When NdMg2FeO6 [Pc] is calculated with r²SCAN+U (remark: 4f moments left out), the maximum magnetic moment on an individual atom is 2.68 μB, the spontaneous magnetization is 0.00 T and the energy gain of the FM state over the most stable alternative spin configuration is -1 meV per magnetic atom. We ran r²SCAN+U on Li5Cu6(P2O7)4 [P-1] (remark: the magnetic order is undecided) and found that its maximum magnetic moment on an individual atom is 0.74 μB, its spontaneous magnetization is 0.12 T, its Fermi-level spin polarization magnitude is 100 % and its energy gain of the FM state over the most stable alternative spin configuration is 1 meV per magnetic atom. When Fe6CoGe [R-3m] is calculated with r2SCAN, the maximum magnetic moment on an individual atom is 2.86 μB, the spontaneous magnetization is 2.12 T, the Fermi-level spin polarization magnitude is 21 % and the energy gain of the FM state over the most stable alternative spin configuration is 161 meV per magnetic atom. We ran HSE06 on Mg3NiO4 [Pm-3m] and found that its maximum magnetic moment on an individual atom is 1.67 μB, its spontaneous magnetization is 0.00 T and its energy gain of the FM state over the most stable alternative spin configuration is -135 meV per magnetic atom. We ran r2SCAN on SrCu3Ru4O12 [Im-3] and found that its maximum magnetic moment on an individual atom is 0.95 μB, its spontaneous magnetization is 0.28 T and its Fermi-level spin polarization magnitude is 100 %. When Mg14ZnMnO16 [P4/mmm] is calculated with r²SCAN+U, the maximum magnetic moment on an individual atom is 4.15 μB, the spontaneous magnetization is 0.00 T and the energy gain of the FM state over the most stable alternative spin configuration is -27 meV per magnetic atom. When Ti2TaMo2 [I4/mmm] is calculated with r²SCAN+rVV10 (remark: the magnetic order is undecided), the maximum magnetic moment on an individual atom is 0.32 μB, the spontaneous magnetization is 0.11 T, the Fermi-level spin polarization magnitude is 12 % and the energy gain of the FM state over the most stable alternative spin configuration is 1 meV per magnetic atom. We ran r2SCAN on MnPt7 [Fm-3m] and found that its maximum magnetic moment on an individual atom is 4.20 μB, its spontaneous magnetization is 0.00 T, its Fermi-level spin polarization magnitude is 0.00 % and its energy gain of the FM state over the most stable alternative spin configuration is -46 meV per magnetic atom. In experiments on Co2MnSn (Fm-3m), the saturation magnetisation is 0.993 T (298 K, effective magnetisation, includes small anisotropy contribution; 100 nm film, ferromagnetic resonance). In experiments on Co2MnSn (L2_1, Fm-3m), the ordered moment is 3.6 μB (for Mn). We ran r2SCAN on Co2MnSn [F-43m] and found that its maximum magnetic moment on an individual atom is 3.53 μB, its spontaneous magnetization is 1.44 T, its Fermi-level spin polarization magnitude is 62 % and its energy gain of the FM state over the most stable alternative spin configuration is 58 meV per magnetic atom. We ran r2SCAN on Co8H [P-3m1] and found that its maximum magnetic moment on an individual atom is 1.98 μB, its spontaneous magnetization is 1.87 T, its Fermi-level spin polarization magnitude is 65 % and its energy gain of the FM state over the most stable alternative spin configuration is 141 meV per magnetic atom. We ran r2SCAN on Gd5Pb3 [P63/mcm] and found that its maximum magnetic moment on an individual atom is 7.41 μB, its spontaneous magnetization is 1.81 T, its Fermi-level spin polarization magnitude is 80 % and its energy gain of the FM state over the most stable alternative spin configuration is 33 meV per magnetic atom. We ran r²SCAN+U on KAgNi2F6 [P4/mmm] and found that its maximum magnetic moment on an individual atom is 1.72 μB, its spontaneous magnetization is 0.00 T and its energy gain of the FM state over the most stable alternative spin configuration is -77 meV per magnetic atom. When Er2Co2Al [Immm] is calculated with r2SCAN (remark: 4f moments left out), the maximum magnetic moment on an individual atom is 1.10 μB, the spontaneous magnetization is 0.00 T, the Fermi-level spin polarization magnitude is 0.00 % and the energy gain of the FM state over the most stable alternative spin configuration is -16 meV per magnetic atom. We ran r2SCAN on V2CrCo3Ga2 [Pn-3m] and found that its maximum magnetic moment on an individual atom is 2.06 μB, its spontaneous magnetization is 0.12 T, its Fermi-level spin polarization magnitude is 90 % and its energy gain of the FM state over the most stable alternative spin configuration is -78 meV per magnetic atom. When NiTiTeO6 [R3] is calculated with r²SCAN+U (remark: the magnetic order is undecided), the maximum magnetic moment on an individual atom is 1.67 μB, the spontaneous magnetization is 0.00 T and the energy gain of the FM state over the most stable alternative spin configuration is 0.0 meV per magnetic atom. We ran r²SCAN+U+rVV10 on LiVHP3O10 [Pca21] (remark: the magnetic order is undecided) and found that its maximum magnetic moment on an individual atom is 1.54 μB, its spontaneous magnetization is 0.11 T and its energy gain of the FM state over the most stable alternative spin configuration is 0.0 meV per magnetic atom.